{"compound": "adsorbed dimethylamine on an adsorbate-free GaP(110) surface", "system": "coverage 0.80 per nm², intact", "method": "r²SCAN+rVV10", "remark": "this method missed its lab check", "adsorption energy (negative if bound) [eV]": -1.62}
{"compound": "AlI3(ads) on (Al,Ni)-terminated NiAl(110) with CO(ads) already present at 8.5 nm⁻²", "system": "0.94 nm² cell", "method": "RPBE//rev-vdW-DF2", "remark": "the same calculation in rev-vdW-DF2 missed its lab check on clean surfaces", "adsorption energy (negative if bound) [eV]": 0.41}
{"compound": "SiMe2(NMe2)2 adsorbed on hydroxylated β-Ga2O3(010), with 5.8 terminal OH and 5.8 bridging OH per nm²", "system": "coverage 0.73 per nm², intact", "method": "ωB97M-V//r²SCAN+rVV10", "remark": "not checked against measurements", "adsorption energy (negative if bound) [eV]": -0.99}
{"compound": "Ta(CH3)3Cl2 on Si-terminated TaSi2(10-12) with a preadsorbed CH3 density of 6.5 × 10¹⁴ cm⁻²", "system": "1.53 nm² cell", "method": "optB88-vdW//rev-vdW-DF2", "remark": "the same calculation in rev-vdW-DF2 missed its lab check on clean surfaces; the surface itself rearranges", "adsorption energy (negative if bound) [eV]": -0.65}